According to Stillinger-Weber (force field), ordered Cd0.25Zn0.75S0.5Te0.5 (P-4m2, tetragonal) (biaxial ε∥ = -0.8%, (001) plane) has an elastic strain energy of 1.076 meV/atom and a half-trace of the in-plane stress tensor (compression negative) of -0.871 GPa.
At the PET-MAD-S 1.6 (machine-learned potential) level, In2GaAs3 (P63mc) (+0.5% biaxial strain in the (0001) plane) shows an elastic strain energy of 0.561 meV/atom and a half-trace of the in-plane stress tensor (compression negative) of 0.642 GPa.
According to PET-OMat-S (machine-learned potential), MoCo2 (Fd-3m, cubic) (biaxial ε∥ = -1.2%, (001) plane) has an elastic strain energy of 4.512 meV/atom and a half-trace of the in-plane stress tensor (compression negative) of -5.181 GPa.
At the rev-vdW-DF2 level, Sc2Ge2Te5 (P-3m1) (+0.5% uniaxial strain along [11-20]) shows an elastic strain energy of 0.131 meV/atom and a σ (uniaxial, tension positive) of 0.327 GPa.
According to EAM (force field), D023 ZrAl3 (I4/mmm, tetragonal) (biaxial ε∥ = +1.5%, (001) plane) has an elastic strain energy of 0.381 meV/atom and a half-trace of the in-plane stress tensor (compression negative) of 0.153 GPa.
According to PBE, B2NP (P3m1) (+2% biaxial strain in the (11-20) plane, other dimensions held) has an elastic strain energy of 12.15 meV/atom and a half-trace of the in-plane stress tensor (compression negative) of 10.65 GPa.
At the EAM (force field) level, Cu15Al4 (P4/mmm, tetragonal) (-3% biaxial (001) strain at constant perpendicular cell length) shows an elastic strain energy of 23.18 meV/atom and a half-trace of the in-plane stress tensor (compression negative) of -10.98 GPa.
At the PET-MAD-S 1.6 (machine-learned potential) level, a two-dimensional (2D) nanosheet of WSeTe (in-plane εxx = εyy = +2.4%) shows an elastic strain energy of 12.32 meV/atom and a mean normal membrane stress (tension positive) of 2.343 N/m.
At the r2SCAN+D3(BJ) level, ordered Mg2Si0.5Ge0.5 (P4/mmm, tetragonal) (under uniaxial strain of +1.5% in the [100] direction) shows an elastic strain energy of 1.745 meV/atom and a σ (uniaxial, tension positive) of 1.745 GPa.
At the PBE+D3(BJ) level, 1T-HfSe2 (under uniaxial strain of -1% in the [11-20] direction) shows an elastic strain energy of 1.058 meV/atom and a σ (uniaxial, tension positive) of -1.172 GPa.
At the WC level, PtNiGeSi (P21, monoclinic) (+3% biaxial (100) strain at constant perpendicular cell length) (remark: doubtful: it includes the strain energy of another functional's geometry) shows an elastic strain energy of 16.43 meV/atom.
According to Stillinger-Weber (force field), a two-dimensional (2D) nanosheet of ordered W0.5Mo0.5S2 (in-plane uniaxial ε = +3%, ⊥ shortest lattice translation, other dimensions kept constant) has an elastic strain energy of 8.788 meV/atom and a 2D uniaxial stress σ (positive in tension) of 3.248 N/m.
At the MACE-MPA-0 (machine-learned potential) level, a two-dimensional (2D) nanosheet of MoReS3Se (in-plane εxx = εyy = -0.5%) shows an elastic strain energy of 0.948 meV/atom and a mean normal membrane stress (tension positive) of -0.995 N/m.
At the PBEsol level, CuAlTe2 (P3m1) (-1% biaxial strain in the (0001) plane) shows an elastic strain energy of 2.001 meV/atom and a half-trace of the in-plane stress tensor (compression negative) of -1.139 GPa.
According to PET-OMat-S (machine-learned potential), CoNiO2 (R-3m, rhombohedral) (+1.5% strain along [0001], no Poisson relaxation) has an elastic strain energy of 1.870 meV/atom and a σ (uniaxial, tension positive) of 4.160 GPa.
At the PET-MAD-S 1.6 (machine-learned potential) level, ScInAl4N6 (Cm, monoclinic) (biaxial ε∥ = -0.75%, (010) plane) shows an elastic strain energy of 1.347 meV/atom and a half-trace of the in-plane stress tensor (compression negative) of -2.411 GPa.